Simulation summary

At the DFT (r2SCAN) level, the F_O defect in a-In-Zn-O (In/Zn = 1/1) (remark: a learned potential made the glass; not checked against measurements; some sites trap no further electrons; some of its traps are shallow in r2SCAN, and may ionise in a larger cell) shows a σ[ε(+1/-1)], site-to-site of 0.56 eV.

According to HISS, a Hg(Hf) center in monoclinic hafnium dioxide (P2_1/c) (net spin 1 μB at charge +1 and 0 μB at charge 0) (remark: the host also self-traps holes; such barriers missed their lab check, and real ones can be far lower) has an E_b,p (classical, CC diagram, q = 0 before capture) of 0.13 eV and a nonradiative hole capture barrier in the Marcus approximation, charge state 0 before capture of 0.01 eV.

At the hybrid DFT (HSE06) level, F on O's site in monoclinic ZrO2 (P21/c) (charge 0, spin 1/2, on the O site with 3 Zr at a mean 2.09 Å, about C1 symmetry, nucleus: Zr with 6 O at 2.09 to 2.29 Å and 1 F at 2.22 Å, with the most spin) (remark: hardly checked against measurements for such a metal; much of the isotropic part may be the PAW potential's error; the isotropic part is numerically unsure by about 3 MHz; the orbital term is left out, and may be large; the isotropic part lacks core polarization) shows an isotropic component of the ⁹¹Zr hyperfine tensor of 57.5 MHz.

At the harmonic transition-state theory on optB88-vdW//rev-vdW-DF2 level, the reaction SiBrN(CH3)2* → N(CH3)2* + SiBr* on Si-terminated tetragonal WSi2(112) (remark: the same calculation in rev-vdW-DF2 missed its lab check on barriers) shows a 200 °C forward rate constant, log10(k/s⁻¹) of 11.7, a 300 °C forward rate constant, log10(k/s⁻¹) of 12.0, a 400 °C forward rate constant, log10(k/s⁻¹) of 12.2 and a common logarithm of the rate constant of the back reaction in s⁻¹ per site, at 300 °C and unit coverages of 9.8.

At the scalar-relativistic PBE0 level, the isolated neutral K–Ni diatomic system (lowest electronic state found, relative to the separate atoms) (remark: not checked against measurements) shows a V(r = 1.8 Å) of 1.184 eV, a V(r = 2 Å) of 0.239 eV and a V(r = 2.2 Å) of -0.599 eV.

According to ωB97M-V//ωB97X-D3(BJ), gaseous IrCl2 (name: iridium dichloride) has a ΔE for cation relaxation from the neutral equilibrium structure of -0.02 eV and an anion relaxation energy (E_relaxed − E_neutral geometry) of -0.07 eV.

According to r2SCAN+rVV10, B2H6 adsorbed on the bare (110) facet of W (coverage 0.88 per nm², intact) (remark: partly dissociated, with a bond stretched by over 18%; at best metastable, as a reacted form is lower in r2SCAN+rVV10) has a q_ads (Bader, net) of -0.57 e and an adsorbate-induced work function change of -0.01 eV.

According to DFT-PBEsol, rutile TiO2 with 1 Mg_Ti and 1 V_O per 8-f.u. cell (lowest arrangement found, (110) film clamped to the lattice of MoO2, space group P1, the ideal rutile cell's axes a ≤ b) (remark: the same calculation in r2SCAN+rVV10 missed its lab check; for one orientation of the dopants; the cell is polar, so this may be a frozen ferroelectric's response; r2SCAN+rVV10 missed a lab check of how strain shifts anatase's soft mode; undoped rutile TiO2 comes out much too soft) has a soft-mode frequency along the a axis of 113 cm⁻¹, a soft-mode frequency along the b axis of 109 cm⁻¹, a frequency of the c-polarised soft phonon of 130 cm⁻¹, a soft-mode fraction of the ionic dielectric tensor component ε_ion,aa of 0.16, a fraction of the b-axis ionic permittivity due to the soft mode of 0.14 and a soft-mode share of the c-axis lattice permittivity of 0.12.